Calculated properties

amorphous In-Ga-Zn oxide (In:Ga:Zn = 10:1:1), In atom (bonded to 6 O; 3.74 Å from the defect) at interstitial H (charge -1; as H on metal; nearest metals In at 1.9 Å, In at 2.3 Å, In at 2.9 Å, Ga at 3.1 Å and Ga at 3.4 Å) by r2SCAN (remark: such values missed their lab check, which had only other elements; a learned potential made the glass; usually not the lowest form at this charge) => ¹¹⁵In NMR quadrupolar coupling parameter C_Q 199 MHz, quadrupolar asymmetry 0.47
clean (100) surface of TiN, reaction [C4H12NSi]* + Mo(NtBu)2(NMe2)2 → NMe2* + [C4H12NSi]Mo(NtBu)2(NMe2)* (Mo(NtBu)2(NMe2)2 = bis(tert-butylimido)bis(dimethylamido)molybdenum) at a full inhibitor layer of bis(dimethylamino)dimethylsilane (bound by SiMe2(NMe2)2 → SiC4H12N* + C2H6N*; 1.1 per nm²), in-plane cell area 1.78 nm² by rev-vdW-DF2//r²SCAN+rVV10 (remark: not checked against measurements; its electronic state is in doubt) => TS energy relative to separated reactants 2.20 eV, transition-state energy relative to the adsorbed state 2.91 eV
bare NiSi(010) slab (Miller indices referred to the Pnma cell with b shortest), etch step CHF3(g) → CHF2 (on 1 Si) + F (on 1 Si) (CHF3 breaking its C-F bond), 1.13 nm² slab cell by rev-vdW-DF2//r²SCAN+rVV10 (remark: not checked against measurements; a structure isn't fully relaxed; the surface is metastable, as it has a lower form) => intrinsic barrier from the adsorbed state 0.75 eV, TS energy relative to separated reactants 0.58 eV, activation energy of the reverse reaction 2.76 eV, overall activation barrier (maximum energy increase from any state to a subsequent one) 0.75 eV
alpha-alumina [R-3c, no. 167], carbon incorporated on the aluminum sublattice (C_Al), charge -1, C3 symmetry, local vibrational mode: the only one found about its light atoms by HSE06 at r²SCAN's lattice (remark: its lab check passed, but had no case like this; further local modes may be missing) => harmonic vibrational frequency 1008 cm-1
fcc Al(111) roughened by a compact island of about half a monolayer of its own atoms, 111 Å² surface cell by r²SCAN + Boltzmann transport (remark: this method missed its lab check) => diffusivity of surface scattering, 1 - p (0 if perfectly specular) 0.938, excess resistivity × film thickness per surface, thick-film limit 8.88 μΩ cm nm
Mo(NO) adsorbed on the Mo(111) surface by rev-vdW-DF2 (remark: this method missed its lab check; some starts fell apart, so it may be short-lived) => formation energy w.r.t. Mo(s) + NH3(g) + H2O(g) + H2(g) 1.09 eV
amorphous HfO2 surface with OH at an areal density of 6.7 nm⁻², surface Hf atom (bonded to 6 O, and to N of the adsorbate; 3.2 Å below the adsorbate-free surface's top heavy atom) beside intact adsorbed BuNH2, adsorbed at a surface density of 0.84 × 10¹⁴ per cm² by r²SCAN+rVV10 (remark: one small patch, and a learned potential made the glass) => d_min(Hf–O) 2.02 Å, longest Hf-O bond distance 2.27 Å, Hf–N bond length to the adsorbate 2.44 Å
amorphous In-Ga-Zn oxide (In:Ga:Zn = 3:1:2), O atom (neighbours In at 2.03 Å (which has 5 O), Ga at 2.08 Å (4 O), In at 2.14 Å (6 O), In at 2.19 Å (6 O); H at 2.29 Å; 2.29 Å from the defect) at interstitial H (charge -1; as H on metal; nearest metals Ga at 1.8 Å, In at 1.8 Å, Zn at 2.9 Å, In at 3.0 Å and In at 3.3 Å) by LAK on r²SCAN geometries (remark: such values missed their lab check; a learned potential made the glass; usually not the lowest form at this charge) => ¹⁷O quadrupolar coupling constant C_Q -2.53 MHz, quadrupolar asymmetry 0.49
the aqueous oxidation of the Ge-Sn bond of Ge(OH)3-SnH3 (a cluster model of GeSn) by HO2⁻, 3 further explicit waters, etchant at 1 mol/L, multistep oxidation by r²SCAN-D4/SMD//B3LYP-D4 (remark: this method missed its lab check) => G(reactant complex) − G(separated reactants) at 25 °C -0.1 kJ/mol, G(TS1) − G(separated reactants) for Ge–O formation at 25 °C 12.4 kJ/mol, free energy of the adduct intermediate relative to the isolated reactants at 25 °C -2.0 kJ/mol, Gibbs energy of the second transition state relative to the separated reactants (Sn-O forms, Ge-Sn breaks, O-O breaks and 2 H transfers, 25 °C) 12.2 kJ/mol, ΔG of the product complex vs. separated reactants (25 °C) -353.6 kJ/mol
hexagonal LaAu2 [P6/mmm, no. 191] by r2SCAN (remark: the lattice has imaginary phonons at 295 K in one or more functionals) => lattice parameter a 4.758 Å, lattice parameter c 3.718 Å
reaction Ru(CH2CHCHCH2)(CO)3(g) → Ru(s) + 4 C(s) + 3/2 CO2(g) + 3/2 CH4(g) by r²SCAN+rVV10//rev-vdW-DF2 (remark: this method missed its lab check, putting depositions too far uphill) => reaction energy without zero-point or thermal corrections -3.41 eV, free energy change of the reaction at 200 °C, 1 bar of each gas -4.34 eV, free energy change of the reaction at 300 °C, 1 bar of each gas -4.52 eV, free energy change of the reaction at 400 °C, 1 bar of each gas -4.70 eV
the gas-phase reaction HfCpCl3 + Si(NH2)(OSiH3)3 → Hf(NHSi(OSiH3)3)Cl3 + CpH, second reactant: a molecular model of an amino group on oxide; surface modeled: silicon oxynitride by PBE0-D3(BJ)//ωB97X-D3(BJ) (remark: not checked against measurements; another of the model's groups binds in the highest saddle, which may lie too low) => enthalpy of activation at 298 K (singlet pathway, from separated reactants) 69.7 kJ/mol
tBuSH adsorbed on bare Cu(111), adsorbed without dissociation, 1.14/nm² by r²SCAN+rVV10 => net atoms-in-molecules (Bader) charge on the adsorbate 0.06 e, adsorbate-induced work function change -1.37 eV
gas-phase reaction TiCp(NMe2)3 + H2 → TiH(NMe2)3 + CpH by CCSD(T)//PBE0-D3(BJ) (remark: not checked against measurements) => 298 K reaction enthalpy 153.9 kJ/mol
InGaZnO4:Si (R3m, 11.1% substitution on the Zn site, [Si] = 1.4×10²¹ cm⁻³), periodically doped crystal, Ga and Zn segregated by layer, neutral dopants, cell held at the pristine r2SCAN size and shape, no spin-orbit interaction by HSE06 on r²SCAN geometries (remark: this method missed its lab check) => optical effective mass along the c axis (undoped host, rigid bands, same electron concentration) 1.05 mₑ, rigid-band optical mass m*_opt perpendicular to c of the undoped crystal at matched electron density 0.514 mₑ
slab model of the tetragonal ZrO2 (001) surface (P42/nmc, free-standing, 2 cation layers), hkl in the 3.6 × 3.6 × 5.2 Å cell setting, 2 H2O/26 Å² adsorbed on each face by r²SCAN on r²SCAN+rVV10 geometries (remark: not checked against measurements; the film left that phase as it relaxed, and what it became depends on the search) => slab energy in excess of the bulk crystal and free H2O at 0 K, divided by the total area of both surfaces -0.201 J m-2, energy with respect to the bulk monoclinic (P21/c) phase and isolated H2O at 0 K -82.1 meV per cation
the gas-phase reaction Ru(C6H6)(dmbd) → Ru(C6H6) + dmbd, dmbd: 2,3-dimethylbutadiene by a collision-limit estimate on PBE0-D3(BJ) (remark: not checked against measurements) => upper limit of log10 k∞ (k∞ in s⁻¹) at 200 °C -18.3, upper limit of log10 k∞ (k∞ in s⁻¹) at 300 °C -11.7, upper limit of log10 k∞ (k∞ in s⁻¹) at 400 °C -7.0
BN [F-43m], vacancy of B next to a vacancy of N, charge +1, spin 1/2, about Cs symmetry, nucleus: B with 4 N at 1.52 to 1.59 Å, 1.52 Å from the atom with the most spin by HSE06 (remark: in a test radical the isotropic part was over 25% off the all-electron value) => smallest-magnitude principal value of the ¹¹B hyperfine tensor -13.3 MHz, principal ¹¹B hyperfine coupling constant with the second-largest absolute value -20.6 MHz, principal ¹¹B hyperfine coupling constant with the largest absolute value -21.4 MHz, core-polarization contribution to the ¹¹B isotropic hyperfine coupling constant 2.13 MHz
wurtzite Al0.75Sc0.25N alloyed with Ga at 16.7% of the cation sites, zero external stress, random alloy modelled by one Al28Sc12Ga8N48 SQS by HSE06 => c-axis longitudinal speed of sound under open-circuit conditions 8.83 km s⁻¹
wurtzite GaN alloyed with Sc at 50% of the cation sites, Ga24Sc24N48 SQS (one configuration), (0001) film strained biaxially by -1%, homogeneous +P to -P or reverse switching through the layered hexagonal structure by LDA (remark: the same calculation in r2SCAN+rVV10 missed its lab check; real films switch at far lower fields) => intrinsic E_c from the steepest slope of the path (forward) 17.3 MV/cm, intrinsic switching field from the maximum slope of the energy path, backward 17.1 MV/cm
HfO2 (polar orthorhombic, Pca2_1) co-doped with Y on 6.25% and Ce on 3.12% of cation sites, with charge-compensating vacancies on 1.56% of the O sublattice, σ = 0, Hf29Y2CeO63 SQS (one configuration), homogeneous P reversal through P4_2/nmc by PBEsol (remark: not checked against measurements) => switching barrier E_b 60.2 meV per formula unit, energy difference between the reversed and initial states at fixed dopant positions 25.5 meV per formula unit, ferroelectric polarization P_s along c, half of the total reversal 2P_s 47.7 μC/cm2
cation-codoped polar orthorhombic Hf0.5Zr0.5O2 containing Sc (6.25% of cation sites) and Ta (6.25% of cation sites), zero external stress, random alloy modelled by one Hf14Zr14Sc2Ta2O64 SQS by HSE06 (remark: not checked against measurements) => calculated electronic band gap (counting any defect levels) 5.38 eV
H_i in a melt-quenched a-InGaZnO4 model, dT/dt = -3 K/ps during the quench, charge +1, hydroxyl configuration, O coordinated to Ga at 1.95 Å and In at 2.12 Å, second-nearest O to H at 1.81 Å by r2SCAN (remark: a learned potential made the glass; this method's wavenumbers just missed their lab check) => ω(O-H), harmonic stretch 3376 cm-1, O-H bond length 0.983 Å, Q_B(H) 0.61 e
cubic gallium nitride [F-43m, no. 216], germanium replacing gallium at the intrinsic stacking fault on the (111) plane, q = +1 by PBEsol on r²SCAN geometries (remark: not checked against measurements) => dopant segregation energy at the site closest to the fault plane, taken from the side of the polar fault with the lower dopant energy, negative values meaning segregation is favored 0.085 eV, dopant segregation energy at the most favorable site near the fault, taken from the side of the polar fault with the lower dopant energy, negative values meaning segregation is favored 0.008 eV
gas-phase reaction Si(CH3)3(N(CH3)2) + SiCl(OSiH3)3 → SiCl(CH3)3 + Si(OSiH3)3(N(CH3)2), second reactant: a molecular model of a chloride; surface modeled: silica by ωB97X-D3(BJ) => activation entropy ΔS‡ at 298 K and 1 bar for the singlet pathway from isolated reactants -273.4 J/(mol K), ΔZPE‡ (singlet, relative to separated reactants) 18.4 kJ/mol
Zr–Te pair (neutral atoms, isolated), lowest electronic state found, unrestricted calculation by scalar-relativistic r²SCAN => expectation value of S² at a separation of 2.4 Å 2.03
gas-phase electron-impact dissociative ionization e + MoF3Cl → MoF2Cl⁺ + F + 2e by CCSD(T)//ωB97X-D3(BJ) (remark: not checked against measurements) => thermochemical threshold at 0 K 13.77 eV
Langmuir–Hinshelwood step cyclo[CH2CH2CHCHCH2CHCHCH](a) + O(a) → cyclo[CH2CHCHCHCH2CHCHCH](a) + OH(a) over Rh(111) by optB88-vdW//rev-vdW-DF2 (remark: the same calculation in rev-vdW-DF2 missed its lab check; a lower path, on which other bonds change too, may exist) => transition-state energy relative to the separately adsorbed reactants 1.28 eV
substitutional nitrogen impurity (N_O) in amorphous In-Ga-Zn-O of composition In:Ga:Zn = 3:2:1, O site, original bond lengths Ga–O 1.88 Å, Zn–O 1.98 Å, In–O 2.36 and 2.58 Å by r2SCAN (remark: a learned potential made the glass; not checked against measurements, and a related check on crystals missed; one site in one model) => incorporation energy of ½N2 into the O vacancy (initial charge 0, final charge -1, Fermi energy at the CBM, negative if exothermic) -0.68 eV, incorporation energy of ½N2 into the O vacancy (initial charge +2, final charge -1, Fermi energy at the CBM, negative if exothermic) -0.34 eV
otherwise clean Ge(001)-2×1 in which the first atom's dimer partner is one As atom, reaction H* + H* → H2(g) (recombinative desorption) at neighbouring atoms of two dimers in one row (Ge-H and Ge-H), in-plane supercell area 2.56 nm² by r²SCAN+rVV10 (remark: this method missed its lab check on barriers) => activation barrier 1.63 eV, reverse barrier from the adsorbed products 0.37 eV
α-quartz SiO2(0001) with 9.7 geminal silanols per nm², etch step (*O)2Si(OH)2 + SF4(g) → (*O)2SiF(OH) + SF3(OH)(g) (SF4 replacing OH), 1.44 nm² cell by ωB97M-V//r²SCAN+rVV10 (remark: not checked against measurements) => E_ads before reaction (negative = bound) -0.30 eV, ΔE_r from isolated reactants to desorbed products -0.27 eV, best-site net reaction energy including product desorption, relative to the separated reactants -0.36 eV, ΔE_rxn (separated reactants → adsorbed products, before desorption) -0.23 eV, energy of the desorbed gaseous product relative to its adsorbed state -0.04 eV
thermal atomic layer deposition of IrSi on the silicon-terminated (011) surface of IrSi (lattice constants b < a < c) from Ir(acac)(CO)2 followed by SiH3Cl, doses: 10 Pa for 2 s then 100 Pa for 10 s, with 5 s purges, acac: acetylacetonate by a mean-field microkinetic model on rev-vdW-DF2 (worse than guessing on published processes) (remark: this model missed its lab check; growth from the precursor alone may be false; the precursor already loosens a ligand as it lands; the model has no sink for the precursor's carbon, so any that stays limits growth; some by-products' volatility is assumed; saturation is unsure, as dense layers rebuild the surface; self-limited growth, off the film's composition) => net per-cycle Ir growth at 300 °C 5.8 atoms/nm², net per-cycle Si growth at 300 °C 9.7 atoms/nm²